First-principles data

(10-10) CaGa2Rh3 surface in P6/mmm, hexagonal by DFT-PBEsol -> surface formation energy 1.62 J m⁻²
(10-11) Al7CrO12 surface in R-3, rhombohedral by DFT-r2SCAN -> surface formation energy 1.87 J m⁻²
(110) Na2O4Re surface in I4/mmm, tetragonal by DFT-r2SCAN (remark: perhaps lowered by a distortion) -> surface formation energy 0.59 J m⁻²
(100) NiPb15S32 surface in C2, monoclinic, spin polarization neglected by DFT-r2SCAN -> surface formation energy 0.33 J m⁻²
(301) Ba4O19Rh6 surface in I23, cubic by DFT-r2SCAN -> surface formation energy 0.90 J m⁻²
(001) BiGeHf2LuPt3Sn surface in C2221, orthorhombic by DFT-r2SCAN -> surface formation energy 1.65 J m⁻²
KHf2S4 in P21/m, (001) surface by DFT-PBEsol -> surface formation energy 0.28 J m⁻²
(210) Cl4Li2Mg surface in Fd-3m, cubic by r2SCAN+rVV10 -> surface formation energy 0.41 J m⁻²
(10-1) Au8Cu2Pd5Zr5 surface in P2/c, monoclinic by DFT-r2SCAN -> surface formation energy 1.60 J m⁻²
(221) CuO4Re surface in P-43m, cubic by r2SCAN+U+rVV10 -> surface formation energy 0.48 J m⁻²
(-111) FO47Sn15TcZr8 surface in P1, triclinic by DFT-r2SCAN -> surface formation energy 1.19 J m⁻²
La3ReO6Cl3 in P63/m, (11-20) surface by r2SCAN+rVV10 -> surface formation energy 0.80 J m⁻²